1. L21 HfPd2Sn: r²SCAN mean atomic volume 17.6 Å³ per atom
2. PtPd3P (C2/m, #12): PET-MAD-S 1.6 (machine-learned potential) mean atomic volume 15.2 Å³ per atom
3. Zn2GaMg (P-1, #2): PBEsol mean atomic volume 16.4 Å³ per atom
4. Hf2TaAg (Ama2, #40): PET-OMAD-S (machine-learned potential) mean atomic volume 19.1 Å³ per atom